Sb on N's site in wurtzite AlN [P63mc] (charge -1, spin 1/2, about Cs symmetry, nucleus: N with 4 Al at 1.84 to 1.90 Å, 3.22 Å from the atom with the most spin) was studied in r²SCAN on HSE06 geometries (remark: in a test radical the isotropic part was over 25% off the all-electron value), where its isotropic ¹⁴N hyperfine coupling a equals 33.9 MHz and its axial ¹⁴N hyperfine coupling b (A∥ = a + 2b) equals 2.15 MHz.